Simulation summary

Q: What does r2SCAN+rVV10 with HSE06 band edges give for the hexagonal GaS(0001)/cubic BeSe(110) heterojunction, fit 2?
A: The valence-band offset (film minus the substrate) is 0.313 eV and the conduction-band offset (film minus the substrate) is -0.745 eV.

Task: estimate the r2SCAN+rVV10 with HSE06 band edges result for P-3m1 MgI2(0001) on Fm-3m Li2O(111).
Answer: valence-band offset (film minus the substrate) -1.78 eV and conduction-band offset (film minus the substrate) -4.30 eV

Task: estimate the r2SCAN+rVV10 with HSE06 band edges result for Fm-3m Li2Te(110) on F-43m CdTe(110).
Answer: valence-band offset (film minus the substrate) -0.408 eV and conduction-band offset (film minus the substrate) 1.22 eV

Q: What does r2SCAN+rVV10 with HSE06 band edges give for the rhombohedral Cs<sub>2</sub>O(0001)/tetragonal Sr<sub>4</sub>As<sub>2</sub>O(001) heterojunction?
A: The valence-band offset (film minus the substrate) is 0.962 eV and the conduction-band offset (film minus the substrate) is 1.48 eV.

Q: What does r2SCAN+rVV10 with HSE06 band edges give for the orthorhombic perovskite KNbO<sub>3</sub>(010)/tetragonal BaTiO<sub>3</sub>(110) heterojunction, fit 2?
A: The valence-band offset (film minus the substrate) is -0.197 eV and the conduction-band offset (film minus the substrate) is -0.191 eV.

Q: What does r2SCAN+rVV10 with HSE06 band edges give for P-3m1 BaMg2Bi2(0001) on I4/mmm Ba2ZrO4(001)?
A: The valence-band offset (film minus the substrate) is 4.07 eV and the conduction-band offset (film minus the substrate) is 0.0254 eV.

Q: What does r2SCAN+rVV10 with HSE06 band edges give for the C-type Lu<sub>2</sub>O<sub>3</sub>(100)/cubic BaS(100) heterojunction?
A: The valence-band offset (film minus the substrate) is -1.52 eV and the conduction-band offset (film minus the substrate) is 1.13 eV.

Task: estimate the r2SCAN+rVV10 with HSE06 band edges result for the hexagonal GaN(11-20)/monoclinic HfSe<sub>3</sub>(001) heterojunction.
Answer: valence-band offset (film minus the substrate) -0.533 eV and conduction-band offset (film minus the substrate) 1.84 eV

Q: What does r2SCAN+rVV10 with HSE06 band edges give for the rhombohedral CdCl<sub>2</sub>(0001)/rhombohedral Sr<sub>2</sub>NI(0001) heterojunction?
A: The valence-band offset (film minus the substrate) is -2.71 eV and the conduction-band offset (film minus the substrate) is -0.652 eV.

Q: What does r2SCAN+rVV10 with HSE06 band edges give for the cubic InP(111)A/hexagonal CdS(0001)B heterojunction, fit 2?
A: The valence-band offset (film minus the substrate) is 0.609 eV and the conduction-band offset (film minus the substrate) is -0.200 eV.
In the lab, the interface of InP with CdS shows a valence band offset of 0.77 eV (in size, (100) face, crystalline CdS on InP(100), photoemission) and a conduction band offset of 0.3 eV (in size, (100) face, crystalline CdS on InP(100), photoemission).

Task: estimate the r2SCAN+rVV10 with HSE06 band edges result for Fm-3m LiI(100) on P63/mmc SrCuAs(10-10).
Answer: valence-band offset (film minus the substrate) -3.27 eV and conduction-band offset (film minus the substrate) 1.17 eV

Task: estimate the r2SCAN+rVV10 with HSE06 band edges result for the tetragonal LaOF(101)/cubic Ge(111) heterojunction.
Answer: valence-band offset (film minus the substrate) -3.32 eV and conduction-band offset (film minus the substrate) 2.40 eV